parallel bilayer of CdI2-type ZnCl2 on GaS midway between AbbA BcA and AbbA CaB stacking, stacking listed bottom to top, anions in uppercase, layers strained to a common in-plane lattice constant; HSE06-D3(BJ) on r2SCAN+rVV10 geometries (remark: not checked against measurements); ΔV (top vacuum − bottom vacuum): 63.4 mV
SiHOC(CH3)(CHC(CH3)(O))(a) → SiOC(CH3)(CHC(CH3)(O))(a) + H(a) on rhodium(100); rev-vdW-DF2 (remark: not checked against measurements); reaction energy E_rxn, non-interacting separate adsorbates: -0.41 eV
N2TaTi (I4_1/amd, tetragonal), Pt(N) center, alloy with ordered site occupancies; RPBE on r2SCAN geometries (remark: not checked against measurements); Pt impurity formation energy, referenced to bulk Pt and N2: 5.16 eV
SiGe (F-43m) with Mg on 3.12% of the Si sites (7.3×10²⁰ cm⁻³), ordered alloy, periodic array of neutral dopants, at the undoped r2SCAN lattice, no spin-orbit coupling; HSE06 on r2SCAN geometries (remark: not checked against measurements; unreliable, as the coarse k-mesh may polarize the carriers falsely; its carriers are neither clearly free nor bound); supercell magnetic moment per dopant atom: 2 μ_B; atom-resolved magnetic moment M(Mg): 0.05 μ_B; mag. moment on the atoms bonded to Mg: 0.50 μ_B
W on the Si site near the interface of SiO2 on Si3N4, at a depth of 1.2 Å in amorphous SiO2 from interface 2, with 1 N and 3 O nearest neighbors; HISS (remark: one site in one model; includes a wider rearrangement of the stack; the same calculation in HSE06 missed its lab check); U_eff (q = 0): 2.25 eV
amorphous Ga-Zn-O with Ga:Zn = 1:1, O atom (bonded to 2 Ga and 1 Zn at 1.86 to 1.96 Å), quenched structure 5, no defects; HSE06 on r2SCAN geometries (remark: such values missed their lab check; a learned potential made the glass; the sign means little, as η is near 1); C_Q (e²qQ/h) of ¹⁷O: 3.43 MHz
ordered Hf0.5Zr0.5O2 (Pc, monoclinic), F(O)-La(Zr) associate, polar orthorhombic phase, Hf and Zr in alternate (001) planes, charge +1, spin 1/2, on the O site with 2 Hf and 1 Zr at a mean 2.11 Å, about C1 symmetry, nucleus: O with 1 O at 2.07 Å, 2 Hf at 2.20 to 2.33 Å and 2 Zr at 2.21 to 2.26 Å, 2.07 Å from the atom with the most spin; HSE (remark: a lower, rearranged state exists); oxygen-17 hyperfine interaction tensor eigenvalue closest to zero: -6.89 MHz; ¹⁷O A-tensor eigenvalue of intermediate magnitude: -7.32 MHz; ¹⁷O A-tensor eigenvalue of largest magnitude: -204 MHz; core spin-polarisation contribution to A_iso(¹⁷O): 56.4 MHz
bare buckled-dimer Ge(100), p(2×2) cell, following chlorine adsorption to 9.4 × 10¹⁴ cm⁻², simulation cell with a 1.28 nm² cross-section parallel to the surface; r2SCAN+rVV10 (remark: a rebuilt layer, which a real surface needn't reach); average Bader atomic charge before the modification, for lifted surface Ge bonded to 2 of the added Cl: 0.03 e; average Bader charge after modification on lifted surface Ge bonded to 2 added Cl: 0.98 e
a-In–Ga–Zn–O with cation ratio In:Ga:Zn = 1:2:1, O atom (neighbours Ga at 1.85 Å (which has 3 O), Zn at 1.90 Å (4 O), In at 2.05 Å (5 O); 3.2 Å from the defect) at an O vacancy holding one H (charge 0; as H on metal; the missing O was bonded to 2 Ga and 1 Zn; nearest metals Zn at 1.7 Å, Ga at 1.9 Å, Ga at 1.9 Å, Ga at 3.1 Å and Zn at 3.3 Å); r²SCAN (remark: a learned potential made the glass; it may ionize in a larger cell; this form is never the stable one in HSE06); integrated s spin density within the atom's PAW sphere: 0.010 electrons; p contribution to the atom's net spin in its projector augmented-wave (PAW) sphere: 0.051 electrons
gallium antimonide (F-43m, cubic), beryllium interstitial at the Ga-core 90-degree Shockley partial, Burgers vector 1/6⟨112⟩, line along ⟨110⟩, glide plane (111), core structure: glide set, with the double-period reconstruction, one defect per 17.3 Å of line; r²SCAN; nearest-neighbour distance of Be in the bulk, charge state 0: 2.46 angstrom; net charge on the beryllium atom from Löwdin population analysis, for the bulk defect with total charge 0: 1.31 e; V_rel in bulk (charge state 0): 4.2 Å^3
β-Ga2O3 (C2/m), N on O's site next to Zn on Ga's site, charge +2, spin 1, on the Ga site with 4 O at a mean 1.84 Å and the O site with 3 Ga at a mean 1.91 Å, about C1 symmetry, nucleus: O with 2 Ga at 1.81 to 1.89 Å and 1 Zn at 1.86 Å, 2.96 Å from the atom with the most spin; HSE (remark: the ground state is unsure); oxygen-17 hyperfine interaction tensor eigenvalue closest to zero: -2.56 MHz; ¹⁷O A-tensor eigenvalue of intermediate magnitude: -2.68 MHz; ¹⁷O A-tensor eigenvalue of largest magnitude: -9.42 MHz; core spin-polarisation contribution to A_iso(¹⁷O): 1.58 MHz
gaseous SeH(hmds), name: (bis(trimethylsilyl)amido)hydridoselenium; binary-encounter-Bethe (BEB) theory on Hartree-Fock orbitals with an ωB97M-V threshold (remark: not checked against measurements); ⟨σ_ion v⟩ for Maxwellian electrons at kT_e = 2 eV: 7.5e-16 m³/s; ⟨σ_ion v⟩ for Maxwellian electrons at kT_e = 3 eV: 5.9e-15 m³/s; ⟨σ_ion v⟩ for Maxwellian electrons at kT_e = 5 eV: 3.9e-14 m³/s; ⟨σ_ion v⟩ for Maxwellian electrons at kT_e = 10 eV: 2e-13 m³/s
Zn2SnO4 (P4122) doped with 3.1×10^21 cm^-3 Ta on Sn sites (25% substitution), periodic dopants in charge state q = 0, undoped lattice parameters from r2SCAN, w/o SOC; r²SCAN (remark: not checked against measurements); dopant-induced energy shift of the lowest-lying state split from the valence-band edge: -0.338 eV; weight of the lowest split VBM level in the spectral function: 20 %; ΔE on doping of the 2nd-lowest split VBM level: -0.125 eV; spectral weight of the second-lowest sublevel of the split valence band edge: 53 %; doping shift of the third-lowest level of the split valence-band edge: 0.069 eV; spectral weight of the third-lowest level into which the valence band edge splits: 22 %
rock-salt magnesium oxide, N(O)-N(O) associate, lowest-energy configuration for each charge state; DD-r2SCAN (remark: not checked against measurements); relaxation volume ΔV_rel of the -1 charge state, Fermi energy at the valence band edge: 7.1 Å^3; relaxation volume (charge state -1, electron reservoir at the CBM): -3.2 Å^3
amorphous In-Ga-Zn oxide (In:Ga:Zn = 10:1:1), In atom (with a share of the trapped electrons; neighbours O at 2.00, 2.17, 2.30 and 2.65 Å; nearest metal In at 2.88 Å; 4.3 Å from the defect) at interstitial H (charge -1; as a hydroxyl; nearest metals In at 2.7 Å, In at 2.8 Å, In at 2.8 Å, In at 3.0 Å and In at 3.0 Å); r²SCAN (remark: not checked against measurements; a learned potential made the glass; metals trap two of the electrons, and in HSE06 such forms are almost never as stable as charge +1; includes a lasting rearrangement of the glass; without the cell's charged background, about 0.2 eV higher per unit of positive charge; with the core hole its sign may differ); initial-state In 1s binding energy relative to the average for indium in the defect-free film: 0.53 eV; In 1s BE shift (initial state only, same atom, defective minus pristine): 0.35 eV
2H-aluminum nitride, Ru(Al) center, charge -2, spin 3/2, about C3v symmetry, nucleus: Ru with 4 N at 2.16 to 2.21 Å, part of the defect and with the most spin; r2SCAN on HSE06 geometries; spin-up minus spin-down electron count in the atom's Voronoi cell: 2.206 electrons
a-In–Ga–Zn–O with cation ratio In:Ga:Zn = 1:4:1, O atom (neighbours Ga at 1.93 Å (which has 4 O), Zn at 1.97 Å (4 O), In at 2.24 Å (5 O), In at 2.25 Å (4 O); 2.79 Å from the defect) at an O vacancy (charge 0; the missing O was bonded to 1 In and 2 Ga; nearest metals In at 1.1 Å, Ga at 1.5 Å, Ga at 3.2 Å, Ga at 3.3 Å and Ga at 3.4 Å), smeared by 1 eV, energy axis anchored to the peak position measured for ZnO; r2SCAN with half a core hole (remark: such values missed their lab check; a learned potential made the glass; includes a lasting rearrangement of the glass); E_onset (O K-edge, σ = 0.25 Mb): 531.84 eV; centre of gravity of the oxygen K-edge X-ray absorption spectrum over 528–548 eV: 538.80 eV; O K-edge XAS peak position (1st of 3 peaks): 533.2 eV; photon energy of O K-edge absorption peak 2 of 3: 538.4 eV; O K-edge XANES peak position (peak 3 of 3): 541.4 eV
alpha-alumina, C(Al)-La(Al) associate, lowest-energy configuration for each charge state; HSE (remark: the supercell may bias an open shell's anisotropy; not checked against measurements); P_min (q = 0), lowest principal value of the elastic dipole tensor Pij (P > 0 for expansion): 18.3 eV; median of the three elastic dipole tensor eigenvalues for the defect with charge 0 (positive when the crystal tends to expand): 31.0 eV; largest eigenvalue of the defect force-dipole tensor at charge 0 (positive when the defect expands the lattice): 48.1 eV
surface reaction MoO2Cl2_ads → MoOCl2_ads + O_ads on Mo(321) with 16.2 × 10¹⁴ cm⁻² of preadsorbed B, 1.11 nm² of surface per periodic cell; r2SCAN+rVV10//rev-vdW-DF2 (remark: the same calculation in rev-vdW-DF2 missed its lab check on clean surfaces' barriers; the search may have missed a lower arrangement of the layer); transition-state level on the energy profile, with the gas-phase reactant as zero: -2.39 eV; coverage-induced shift of the transition-state energy from its clean-surface value, both relative to the gas phase: 4.18 eV
rhombohedral Bi2Te3 (R-3m), interstitial Zn; r2SCAN+rVV10; Zn–Te nearest-neighbour bond length for charge +2: 2.57 angstrom
an O vacancy near the interface of Hf0.5Zr0.5O2/SiO2 on Si(001), 2.7 Å into the amorphous Hf0.5Zr0.5O2 from interface 2, the first interface of SiO2 with Hf0.5Zr0.5O2, at a site bonded to 1 Hf + 2 Zr; HSE (remark: one site in one model); M_tot (spin) for charge state 0: 0.00 μ_B; minimum cross-vacancy Zr-Hf distance, q = 0: 3.23 angstrom
zinc-blende gallium arsenide, S(As)-Vac(As) associate, spin magnetic moments of 1 and 0 μB in charge states +1 and 0, respectively; r²SCAN (remark: one charge is never the lowest (negative U); one vibration describes it poorly; such values missed their lab check); energy of the effective phonon mode at charge +1, 1D configuration coordinate for the +1/0 transition: 8 meV; Huang–Rhys factor S for relaxation in charge state 0 from the geometry of charge state +1: 31; energy of the effective phonon mode at charge 0, 1D configuration coordinate for the +1/0 transition: 9 meV; photoluminescence linewidth at 0 K for recombination of a conduction-band electron with the defect in charge state +1: 0.07 eV
argutite (germanium dioxide), Mo(Ge) center, spin magnetic moments of 1 and 2 μB in charge states +1 and 0, respectively; DD-r2SCAN (remark: such barriers missed their lab check, and real ones can be far lower); classical electron trapping barrier from configuration-coordinate potential energy curves, defect charge +1 before capture: 0.44 eV; activation barrier for capture of an electron at charge +1, Marcus model: 0.44 eV; classical activation energy for hole capture at charge 0, from the CC diagram: 1.11 eV; Marcus-theory energy barrier to hole capture, initial charge 0: 1.05 eV
a-In–Ga–Zn–O with cation ratio In:Ga:Zn = 2:1:3, O atom (bonded to 1 In and 3 Zn; 2.82 Å from the defect) at an O vacancy (charge +2; the missing O was bonded to 1 In and 3 Zn; nearest metals Zn at 1.9 Å, Zn at 2.1 Å, In at 2.5 Å, Zn at 2.6 Å and Zn at 3.1 Å); LAK on r2SCAN geometries (remark: such values missed their lab check; a learned potential made the glass); C_Q (e²qQ/h) of ¹⁷O: -1.60 MHz